First-principles data

* reaction MoO(PhEt)* → Mo(PhEt)* + O* on Mo(110), PhEt: ethylbenzene: RPBE//rev-vdW-DF2 (remark: the saddle has no imaginary mode on a rigid slab) activation barrier relative to the adsorbed reactant 0.60 eV
* CH₃CH₂OH* → CH₂CH₂OH* + H* on Ru(0001): optB88-vdW//rev-vdW-DF2 (remark: the same calculation in rev-vdW-DF2 missed its lab check) activation barrier relative to the adsorbed reactant 0.70 eV, apparent activation barrier, referenced to the gas-phase reactant -0.17 eV